Computed values

formula  space group  case  functional  remark  result
Ag2ZnSnSe3S  Cm  -  GW (G0W0 from HSE06)  -  calculated smallest direct gap 0.972 eV
HfAu5Al  P4/mmm  -  DFT-PBEsol  -  calculated band gap 0.00 eV
Ag2Ga2Se3Te  R3m  -  r2SCAN+D3(BJ)  -  formation energy -0.09 eV/atom
CsLiO  P4/nmm  -  PET-OMat-S (machine-learned potential)  -  shear modulus (Hill average) 8.65 GPa; Young's modulus (Hill average) 21.22 GPa; elastic constant C11 70.58 GPa; elastic constant C12 8.02 GPa; elastic constant C13 1.05 GPa; elastic constant C33 8.06 GPa
Rb4I3BrF4  No. 38  +0.5% uniaxial strain along [001]  DFT-r2SCAN  -  energy relative to the unstrained cell 0.113 meV/atom; uniaxial stress, positive in tension 0.245 GPa
BN (boron nitride)  No. 42  +2.25% shear strain between [001] and [100]  GFN1-xTB (tight binding)  -  energy relative to the unstrained cell 4.382 meV/atom; shear stress 6.717 GPa
Zn2SCl2  P-3m1  -  M06-SX  -  calculated band gap 2.87 eV
CaLaZn4 intermetallic  No. 216  -  DFT-PBEsol  -  density of states within about 0.2 eV of the Fermi level 0.513 states/eV per atom; shear modulus (Hill average) 33.97 GPa; Young's modulus (Hill average) 85.62 GPa; elastic constant C11 98.67 GPa; elastic constant C12 39.98 GPa; elastic constant C44 37.45 GPa
ZnTaVO6 (zinc tantalum vanadium oxide)  No. 1  +1% biaxial strain in the (001) plane  DFT-PBEsol  -  longest distance from Zn to its first shell of neighbours 1.990 Å; strain normal to the (001) plane -0.232 %
TiPd intermetallic  No. 129  -  DFT-PBEsol  doubtful  mean Fermi velocity 2.382 10⁵ m/s
Al3P2As  No. 44  -  PET-OMat-S (machine-learned potential)  without LO-TO splitting  highest zone-center phonon frequency 424 cm-1
Au2MnGeS4  No. 82  -  DFT-HSE06  -  hole mass (harmonic mean over directions) 0.746 m_e; largest spin moment on one atom 4.458 μB
MnFe2Si  Fm-3m  +1.6% biaxial strain in the (110) plane  DFT-PBEsol  without LO-TO splitting  highest zone-center phonon frequency 359 cm-1
CuF (copper(I) fluoride)  No. 139  -  DFT (LDA)  -  calculated band gap 0.00 eV
Cu2GaBTe4  No. 82  +1% uniaxial strain along [100], other dimensions held  DFT-r2SCAN  without LO-TO splitting  highest zone-center phonon frequency 476 cm-1
ordered LiSn0.5Ge0.5Se1.5S0.5  No. 8  -1.6% biaxial strain in the (100) plane  DFT-r2SCAN  -  volume 23.8 Å³/atom